Calculated properties

crystal; space group; functional; result
hexagonal Dy3NiGaS7; P63, #173; r2SCAN; "main component Vzz of the EFG tensor at Ni 1.09 ×10²¹ V/m²; asymmetry parameter of the electric field gradient at Ni 0.00; magnitude of the Ni quadrupole coupling constant 4.27 MHz; highest-frequency Ni NQR line 2.14 MHz; main component Vzz of the EFG tensor at Ga -0.30 ×10²¹ V/m²; asymmetry parameter of the electric field gradient at Ga 0.00"
monoclinic KCoTiS3; P21/m, #11; r2SCAN; "main component Vzz of the EFG tensor at K -1.71 ×10²¹ V/m²; asymmetry parameter of the electric field gradient at K 0.46; magnitude of the K quadrupole coupling constant 2.49 MHz; highest-frequency K NQR line 1.29 MHz; main component Vzz of the EFG tensor at Co 2.31 ×10²¹ V/m²; asymmetry parameter of the electric field gradient at Co 0.63"